monoclinic ordered WGe0.5Si1.5 (Pm, No. 6), neutral vacancy on the tungsten sublattice (next to 1 Ge and 9 Si), vs. pure elements, 24 atoms/cell | SevenNet-l3i5 (machine-learned potential) | ΔEf: 2.94 eV
anti-CdI2-type disilver fluoride, neutral vacancy on the fluorine sublattice, F-rich environment, 27 atoms per supercell | GGA-PBE | ΔEf: 2.72 eV
NaAlGe (P4/nmm), neutral Ge vacancy, 24-atom cell, from the pure elements | PET-OMat-S (machine-learned potential) | ΔEf: 1.59 eV
AlInN2 (R3m), neutral Al-on-In antisite, 28-atom cell, from the pure elements | PET-OMAD-S (machine-learned potential) | ΔEf: -3.21 eV